First-principles data

| formula | case | method | remark | thermochemical threshold at 0 K [eV] |
|---|---|---|---|---|
| the gas-phase dissociative ionization e⁻ + AlCl(NHtBu) → AlCl + NHtBu⁺ (rearranged) + 2 e⁻ | - | ωB97M-V//ωB97X-D3(BJ) | not checked against measurements | 6.94 |
| the gas-phase dissociative electron attachment e⁻ + AcOMe → CH3C(O)OCH2 + H⁻ | parent molecule: methyl acetate | ωB97M-V//ωB97X-D3(BJ) | not checked against measurements; a structure keeps a stray imaginary mode | 3.41 |